Q: What does optB88-vdW//rev-vdW-DF2 give for SiF₃(ads) → SiF₂(ads) + F(ads) on Si-terminated tetragonal MoSi₂(112) (remark: the same calculation in rev-vdW-DF2 missed its lab check)?
A: The E_TS − E_IS, with the adsorbed reactant as initial state is 0.48 eV.

Task: estimate the ωB97M-V//ωB97X-D3(BJ) result for the gas-phase ion-pair formation e⁻ + InCl2(OtBu) → InCl2⁻ + OtBu⁺ (rearranged) + e⁻ (remark: not checked against measurements).
Answer: 0 K thermochemical threshold energy 5.56 eV

Q: What does r2SCAN+rVV10 give for a Cl atom (in Cl4Ta; bonded to Ta, and to Hf of the surface; Cl-Ta 2.44 Å, Cl-surface Hf 2.81 Å) of the adsorbed product of the step O-H* + TaCl5 → O-TaCl4* + HCl on hydroxylated monoclinic HfO2(-111), with 2.3 terminal OH and 2.3 bridging OH per nm² (coverage 0.76 per nm²) (remark: the product may have lower forms)?
A: The z coordinate relative to the highest non-hydrogen atom of the slab without adsorbate is 0.9 Å.

Task: estimate the rev-vdW-DF2//r2SCAN+rVV10 result for the reaction Ru(tmm)(CO)3 → Ru(tmm)(CO)2* + CO* (Ru(tmm)(CO)3 = tricarbonyl(trimethylenemethane)ruthenium) at a full inhibitor layer of pyridine (bound by pyridine → C5H4N* + H*; 3.8 per nm²), less one molecule per cell, on clean (001) surface of C54-TiSi₂ (slab cell with a surface area of 1.57 nm²) (remark: not checked against measurements; the slab has a lower form).
Answer: reaction energy before product desorption, relative to the separated reactants -0.08 eV

Task: estimate the r2SCAN + T-matrix and Boltzmann transport result for substitutional Mo on the Ga site in wurtzite gallium mononitride [P6₃mc] (direction-averaged, q = +3, n_def = 1e20 cm⁻³, carrier-phonon scattering not included) (remark: this method missed its lab check on dopants that give free carriers; the defect's scattering is probably a little low).
Answer: lattice thermal conductivity κ_L at 200 K 193 W/m·K, lattice thermal conductivity κ_L at 400 K 93.4 W/m·K and lattice thermal conductivity κ_L at 600 K 64.6 W/m·K

Task: estimate the optB88-vdW//rev-vdW-DF2 result for the reaction C2H5* → C2H4* + H* on Si-terminated NbSi2(10-12) (remark: the same calculation in rev-vdW-DF2 missed its lab check; the barrier may be too low, as DFT didn't follow the whole path).
Answer: E_TS − E_IS, with the adsorbed reactant as initial state 1.49 eV

Task: estimate the HSE06 hybrid DFT result for a vacancy of Mg in MgO [Fm-3m] (charge +2, spin 2, about D4h symmetry, nucleus: O with 5 Mg at 2.13 to 2.25 Å, with the most spin, mean of 4 alike) (remark: HSE06, which gave the structure, may spread the hole too far).
Answer: l = 1 component of the spin population in the atom's PAW sphere 0.616 electrons

Q: What does RPBE//rev-vdW-DF2 give for the reaction SiHN(CH₃)₂* → N(CH₃)₂* + SiH* on Ru/Si-terminated CsCl-type RuSi(110) (remark: not checked against measurements)?
A: The energy of reaction with all species adsorbed separately is 1.05 eV.

Q: What does detailed balance with unit sticking on r2SCAN+rVV10//rev-vdW-DF2 give for CpH adsorbed on Al/Rh-terminated RhAl(110) (remark: the same calculation in rev-vdW-DF2 missed its lab check on binding energies)?
A: The log10 of the rate constant for desorption in s⁻¹ at 200 °C is -1.8, the log10 of the rate constant for desorption in s⁻¹ at 300 °C is 1.6 and the log10 of the rate constant for desorption in s⁻¹ at 400 °C is 4.0.

Q: What does r2SCAN+rVV10 give for methoxytrimethylsilane adsorbed on bare Ru(0001) (1.01 nm² cell)?
A: The adsorption energy for molecular (undissociated) adsorption, negative if favorable is -1.04 eV.

Task: estimate the r2SCAN+rVV10 result for anatase TiO2 with 2 Si for Ti in 8 formula units (one quasi-random cell, stress-free, space group C2/m, the ideal anatase cell's axes a ≤ b) (remark: this method missed its lab check).
Answer: soft-mode wavenumber along a 160 cm^-1, wavenumber of the soft transverse optical phonon polarised along b 228 cm^-1, frequency of the soft mode polarized along c 223 cm^-1, proportion of the ionic dielectric response along a arising from the soft phonon 0.11, fractional soft-mode contribution to ε_ion along b 0.26 and ratio of the soft-mode dielectric strength to the ionic permittivity along c 0.17

Q: What does rev-vdW-DF2 give for Mo(NH₃)Br₂* decomposition to Mo(NH₂)Br₂* + H* over Mo/N-terminated β-Mo₂N(001) (remark: this method missed its lab check; the barrier may be too low, as DFT didn't follow the whole path)?
A: The E_TS − E_IS, with the adsorbed reactant as initial state is 1.09 eV.